{"compound": "V2RhC", "space_group": "R-3m", "method": "PBEsol", "incompressibility [GPa]": 261}